Formula & Case & Method & Isotropic ¹⁷O hyperfine coupling a [MHz] & Axial ¹⁷O hyperfine coupling b (A∥ = a + 2b) [MHz] & Quadrupole coupling eQVzz/h of ¹⁷O [MHz] & Field-gradient asymmetry η & Net spin on the atom (in its Voronoi cell) [electrons] & Net p spin on the atom (in its PAW sphere) [electrons] \\
\hline
alpha-quartz SiO2 & Zr_Si-S_O associate, charge -1, spin 1/2, about C1 symmetry, nucleus: O with 1 Si at 1.58 Å and 1 Zr at 1.99 Å, 1.99 Å from the atom with the most spin & hybrid DFT (HSE06) & 2.41 & -3.51 & -2.45 & 0.51 & 0.048 & 0.007 \\